Calculations on Lu:Hf0.5Zr0.5O2 in the antipolar Pbca phase, 6.25 cation% Lu, with compensating V_O on 1.56% of O sites (clamped to the polar phase's (001) plane at 0% biaxial strain, in its own lowest orientation, one quasi-random Hf15Zr15Lu2O63 cell) with r2SCAN+rVV10 yield a mean Lu charge state from Bader partitioning, positive for electron loss of 2.21 e, a mean Hf charge state from Bader partitioning, positive for electron loss of 2.73 e, a mean Zr charge state from Bader partitioning, positive for electron loss of 2.69 e and a mean O charge state from Bader partitioning, positive for electron loss of -1.36 e.